DFT results

| crystal | symmetry | method | result |
|---|---|---|---|
| NiCr$_{2}$Ti$_{3}$P$_{6}$O$_{24}$ | P1 | r²SCAN+U | energy above hull 51 meV/atom; density 3.30 g/cm³ |
| strontium zirconium bromide (SrZrBr$_{6}$) | C2/m | r²SCAN+rVV10 | electron mass (at 3° from [101]) 1.2 m_e; electron mass (along b) 1.9 m_e; electron mass (at 5° from [10−1]) 6.9 m_e |
| C$_{10}$H$_{8}$N$_{6}$O$_{4}$Tl$_{2}$ | P2$_{1}$/c | r²SCAN+rVV10 | energy above hull 363 meV/atom; cohesive energy 4.80 eV/atom; density 3.42 g/cm³; formation energy with spin-orbit coupling -0.103 eV/atom |
| Y2Ag3Si | Fmmm | r²SCAN | field gradient Vzz (Si) 0.87 ×10²¹ V/m²; field gradient's asymmetry (Si) 0.38 |
| intermetallic CuAuIn | Imma | r²SCAN | states at the Fermi level per eV per atom of its element (Cu 3d) 0.091; states at the Fermi level per eV per atom of its element (Au 5d) 0.096; states at the Fermi level per eV per atom of its element (In 5s) 0.13; states at the Fermi level per eV per atom of its element (In 5p) 0.36 |
| gadolinium aluminum silicide (GdAl$_{2}$Si$_{2}$) | P$\bar{3}$m1 | r²SCAN | permittivity at 633 nm (ε1) 8.4; permittivity at 633 nm (ε2) 18 |
| SrYAl | Cmcm | r²SCAN | colour CIELAB (L*) 77; colour CIELAB (a*) -2; colour CIELAB (b*) 5; colour CIELAB (C*) 5 |
| Ti(HPO3)2 | P-3 | HSE06 | calculated band gap 4.79 eV |